Compound; Space group; System; Functional; net magnetic moment μ [μ_B/atom]
V₂TaNbO₈; Immm, No. 71; -0.8% uniaxial deformation along [001]; GGA-PBE; 0.33